DFT results

Pd3AsS5 (P212121), (001)-oriented surface
functional: DFT-r2SCAN
remark: on (001), S next to Pd, H to As
energy barrier for dissociating gaseous H2S on the surface (r²SCAN): 0.24 eV
dissociation barrier of adsorbed H2S (r2SCAN): 0.43 eV
r²SCAN transition state energy for dissociative chemisorption of H2S: 0.24 eV
r2SCAN dissociative adsorption energy of H2S (adjacent fragments): 0.23 eV